rock-salt InAs (Fm-3m), Au substituting for In, 1 in 27 by optPBE-vdW (remark: doubtful) → density of states within about 0.4 eV of the Fermi energy 0.473 states/eV per atom